Simulation summary

GGA-PBEsol run on bcc Mo(110) / 15 atomic planes of O-terminated monoclinic MoO2(010) / bcc Mo(110) junction, films in order from the bottom, supercell of 12/3/12 surface cells, strained ≤ 2.8% to match, close-packed rows of each film at 12° then 12° to those of the film below (remark: the same calculation in r2SCAN missed its lab check; an idealized interface; a layer is distorted or partly rebuilt) finished: work of adhesion (between the lower Mo and the MoO2) = 2.74 J/m²
PBEsol on r2SCAN geometries run on Mo(110) covered by a half-monolayer O adlayer in threefold hollows, (2×1) periodicity, one impact of a neutral 25 eV Xe atom, incident along the normal, on a line that passes 0.97 Å from Mo 0.1 Å below the top and 1.70 Å from Mo at the top, slab at 0 K (remark: not checked against measurements; one trajectory, not a mean) finished: lasting energy change (of the relaxed slab and whatever left it, at rest, over the untouched slab and the free projectile) = 0.51 eV
LAK on r2SCAN geometries run on amorphous In-Ga-Zn oxide (In:Ga:Zn = 1:1:4), Zn atom (neighbours O at 1.88, 1.92, 1.97 and 2.10 Å; nearest metal Zn at 2.70 Å; 6.42 Å from the defect) at an O vacancy holding one H (charge 0; as H on metal; the missing O was bonded to 1 In and 2 Zn; nearest metals Zn at 1.6 Å, In at 2.1 Å, In at 2.5 Å, Ga at 3.0 Å and Zn at 3.0 Å) (remark: a learned potential made the glass; this form is never the stable one in HSE06) finished: net s spin on the atom (in its PAW sphere) = 0.001 electrons, net p spin on the atom (in its PAW sphere) = 0.002 electrons, net d spin on the atom (in its PAW sphere) = 0.002 electrons
r²SCAN run on amorphous indium gallium oxide with an atomic In:Ga ratio of 1:2, O atom (bonded to 3 Ga; 2.60 Å from the defect) at an O vacancy holding two H (charge +2; as one H on metal and a hydroxyl; the missing O was bonded to 2 In and 1 Ga; nearest metals Ga at 1.9 Å, In at 2.3 Å, In at 2.4 Å, In at 3.4 Å and Ga at 3.5 Å) (remark: such values missed their lab check; a learned potential made the glass; includes a lasting rearrangement of the glass) finished: quadrupole coupling C_Q of ¹⁷O = 4.74 MHz, field-gradient asymmetry η = 0.31